Computed values

crystal & case & theory & remark & result \\
\hline
hexafluoroacetylacetone (enol) adsorbed on Ge(100)-(2×1), with one OH and one H on each dimer, and every OH on the same side of the row & intact molecule, surface coverage 0.78 nm^-2 & r2SCAN+rVV10 & at best metastable, as a reacted form is lower in r2SCAN+rVV10 & minimum H-bond length, surface O-H···O (H···acceptor distance) 1.86 Å; largest adsorption-induced change in C-F bond length 0.014 Å \\
SiMe3(NMe2) adsorbed on AlN(10-10), with one NH2 on each top Al and one H on each top N & intact molecule, surface coverage 1.08 nm^-2 & r2SCAN+rVV10 & - & minimum H-bond length, surface N-H···N (H···acceptor distance) 2.27 Å \\
aniline adsorbed on fluorinated rutile GeO2(110), with 5.6 terminal F and 5.6 bridging F per nm² & intact molecule, surface coverage 0.93 nm^-2 & r2SCAN+rVV10 & the gap nearly closes, so it's sensitive to the cell and method & d$_{min}$(H···F) for N-H···F hydrogen bonds donated by the adsorbate 2.08 Å; largest adsorption-induced change in C-N bond length -0.041 Å; largest change in C-C bond length on adsorption 0.017 Å \\
iPrOH adsorbed on α-cristobalite SiO2(101) with 4.9 F per nm² & intact molecule, surface coverage 0.61 nm^-2 & r2SCAN+rVV10 & - & closest H···O hydrogen-bonding contact from adsorbate O-H to the acceptor O 2.26 Å; largest adsorption-induced change in C-O bond length 0.011 Å \\
EtSH adsorbed on β-Si3N4(0001) with 6.0 Si-H and 6.0 NH per nm² & intact molecule, surface coverage 0.67 nm^-2 & r2SCAN+rVV10 & - & min. d(H···S), H-bond with surface N-H as the donor 2.60 Å \\
HfCp(NMe2)3 adsorbed on Si(100)-(2×1), with one NH2 and one H on each dimer, and every NH2 on the same side of the row & coverage 0.85 per nm², intact & r2SCAN+rVV10 & - & minimum H-bond length, surface N-H···N (H···acceptor distance) 2.24 Å; largest adsorption-induced change in Hf-C bond length -0.041 Å; largest adsorption-induced change in Hf-N bond length 0.016 Å; largest adsorption-induced change in C-N bond length 0.011 Å \\